compound & symmetry & theory & result \\
\hline
CrRh4Ir & Cmmm & r2SCAN & K$_{0}$ 262 GPa \\
Au$_{3}$K$_{4}$I & R$\bar{3}$m & r2SCAN & average Bader charge of K 0.80 e; average Bader charge of Au -0.80 e; average Bader charge of I -0.78 e \\